Simulation summary

At the DFT-LDA level, L12 PtNi3 in Pm-3m shows an average DOS within approximately ±0.4 eV of the Fermi level of 1.553 states/eV per atom, a spin polarization around the Fermi energy of -48.05 % and a largest local spin magnetic moment μ_spin of 0.642 Bohr magnetons.
At the DFT (PBE) level, Y_Nb in C3NbSi2 in No. 156 (with 11.1% yttrium) shows an average DOS within approximately ±0.4 eV of the Fermi level of 0.301 states/eV per atom.
According to DFT (PBEsol), rock-salt NbC in Fm-3m has an average DOS within approximately ±0.4 eV of the Fermi level of 0.354 states/eV per atom.
According to DFT (PBE), zirconium copper silicide (ZrCuSi2) in No. 129 (remark: doubtful) has an average DOS within approximately ±0.4 eV of the Fermi level of 0.350 states/eV per atom.
At the r2SCAN meta-GGA level, rock salt NZr in No. 225 (remark: doubtful: the k-mesh, or the interpolation on it, may be too coarse) shows an average DOS within approximately ±0.4 eV of the Fermi level of 0.305 states/eV per atom.
At the DFT (PBE) level, Mn2FeCoPd2Ni10 in I4/mmm shows an average DOS within approximately ±0.4 eV of the Fermi level of 0.937 states/eV per atom, a spin polarization around the Fermi energy of -43.60 % and a largest local spin magnetic moment μ_spin of 3.444 Bohr magnetons.
According to r2SCAN meta-GGA, Ni_Ir in ruthenium iridium silicide (RuIrSi2) in No. 123 (1 out of 8) has an average DOS within approximately ±0.4 eV of the Fermi level of 0.535 states/eV per atom.
At the DFT (PBE) level, the Rh-Cu-Al compound RhCuAl4 in No. 97 shows an average DOS within approximately ±0.4 eV of the Fermi level of 0.419 states/eV per atom.
At the r2SCAN meta-GGA level, Sn_Nb (site 4 of 5) in zirconium tantalum niobium nitride (Zr2TaNb5N5) in No. 25 (1 out of 10) shows an average DOS within approximately ±0.4 eV of the Fermi level of 0.538 states/eV per atom.
At the LAK level, Mo3Al3SiGe2 in C2 shows an average DOS within approximately ±0.4 eV of the Fermi level of 0.431 states/eV per atom.
At the DFT (PBE) level, N_C (3-fold site) in C2SiTa in No. 186 (with 25% nitrogen) shows an average DOS within approximately ±0.4 eV of the Fermi level of 0.362 states/eV per atom.
At the DFT-LDA level, a neutral Fe-on-Sn antisite in Fe3Sn in Fm-3m (32-atom cell) shows an average DOS within approximately ±0.4 eV of the Fermi level of 0.981 states/eV per atom, a spin polarization around the Fermi energy of -24.97 %, a net spin magnetization integrated over the cell of 49.96 Bohr magnetons and a largest local spin magnetic moment μ_spin of 2.545 Bohr magnetons.
At the DFT (PBE) level, a neutral Pt vacancy (next to 6 Se) in Pt3SSe3Te2 in P3m1 (36-atom cell) shows an average DOS within approximately ±0.4 eV of the Fermi level of 0.376 states/eV per atom.
According to SCAN, cubic Laves phase Ir2La (remark: doubtful: the average over energy may be far from the value at the Fermi level itself, and can even change the other way) has an average DOS within approximately ±0.4 eV of the Fermi level of 0.681 states/eV per atom.
According to DFT (PBEsol), Y_Zr in ordered Hf0.5Zr0.5 in No. 187 (biaxial ε∥ = -3% on (0001), doping level 1/18) has an average DOS within approximately ±0.4 eV of the Fermi level of 1.100 states/eV per atom.
According to MS2, Li substituting for Zn in Na2Zn2AsSb in P4mm (25% Li) has an average DOS within approximately ±0.4 eV of the Fermi level of 0.143 states/eV per atom.
According to DFT (PBEsol), P_N in tantalum tungsten nitride (TaWN2) in No. 187 (1 out of 18) has an average DOS within approximately ±0.4 eV of the Fermi level of 0.387 states/eV per atom.
According to AM05, Ga_Pb in Ge2PbSi in No. 115 (with 25% gallium) has an average DOS within approximately ±0.4 eV of the Fermi level of 0.206 states/eV per atom.
At the DFT (PBEsol) level, neutral V_Cs in cesium titanium fluoride (CsTiF3) in No. 221 (40-atom simulation cell) (remark: doubtful) shows an average DOS within approximately ±0.4 eV of the Fermi level of 0.583 states/eV per atom and a spin polarization around the Fermi energy of 99.97 %.
At the DFT (PBEsol) level, Sn substituting for Al (site 2 of 2) in Al3In in I4/mmm (1 in 24) shows an average DOS within approximately ±0.4 eV of the Fermi level of 0.442 states/eV per atom.
At the DFT (PBEsol) level, Ru_Mo in vanadium molybdenum nitride (VMoN2) in No. 187 (1 out of 8) (remark: doubtful: the average over energy may be far from the value at the Fermi level itself, and can even change the other way) shows an average DOS within approximately ±0.4 eV of the Fermi level of 0.500 states/eV per atom.
According to DFT (PBE), neutral V_Zr (site 2 of 3) in CN3Zr4 in No. 123 (32-atom supercell at +2.4% (001) epitaxial strain) has an average DOS within approximately ±0.4 eV of the Fermi level of 0.261 states/eV per atom.
According to rSCAN, Hf_Zr in ordered Zr0.5Ti0.5Si in No. 31 (with 25% hafnium) has an average DOS within approximately ±0.4 eV of the Fermi level of 0.336 states/eV per atom.
According to DFT (PBE), zirconium nitride (Zr3N2) in No. 167 has an average DOS within approximately ±0.4 eV of the Fermi level of 0.465 states/eV per atom.